formula  symmetry  case  theory  remark  A_iso(¹³⁹La) [MHz]  b(¹³⁹La) (A∥ = a_iso + 2b) [MHz]
hexagonal La2O3  P-3m1  Mn on La's site, charge -1, spin 5/2, about C3v symmetry, nucleus: La with 7 O at 2.33 to 2.79 Å, 3.42 Å from the atom with the most spin, mean of 3 alike  PBEsol on HSE06 geometries  hardly checked against measurements for such a metal; the isotropic part lacks core polarization  2.83  0.28